Simulation summary

PBE0-D3(BJ)//ωB97X-D3(BJ) gives the RuCl(CO)3···CH3Cl product complex formed by gas-phase abstraction from RuCl2(CO)3 by CH3 (S = 1/2) (remark: not checked against measurements) a ΔH_298 with respect to the isolated reactants of -101.7 kJ/mol.
PBEsol ΔSCF on r²SCAN+rVV10 geometries gives an N atom (in C4H12N2Sn; bonded to 2 C and Sn) of the adsorbed product of the step O-H* + O-Sn(NMe2)3* → (O)2Sn(NMe2)2* + HNMe2 (earlier: Sn(NMe2)4 binds at O-H and loses NMe2 as HNMe2) on hydroxylated monoclinic HfO2(-111) surface (2.3 terminal OH/nm², 2.3 bridging OH/nm²) (at a coverage of 0.76/nm²) (remark: its lab check passed, but had no case like this; the product may have lower forms) a N 1s core-level binding energy (CLBE, from the surface's pre-adsorption vacuum level, aligned to one measured peak) of 403.67 eV.
r²SCAN on HSE06 geometries gives Cu on Zn's site next to N on O's site in wurtzite ZnO (P63mc) (charge -1, spin 1/2, about C3v symmetry, nucleus: O with 3 Zn at 1.95 Å and 1 Cu at 2.04 Å, 2.04 Å from the atom with the most spin, mean of 3 alike) (remark: in a test radical the isotropic part was over 25% off the all-electron value) a ¹⁷O isotropic hyperfine coupling constant of -12.6 MHz and an anisotropic part b of the ¹⁷O hyperfine interaction (A∥ = a_iso + 2b) of -5.80 MHz.
LAK on r²SCAN geometries gives a Ga atom (bonded to 5 O at 1.86 to 2.13 Å) in a-InGaO (In:Ga = 1:1) (sample 6, generated by quenching, no defect introduced) (remark: such values missed their lab check; a learned potential made the glass) a ⁷¹Ga C_Q of 12.0 MHz.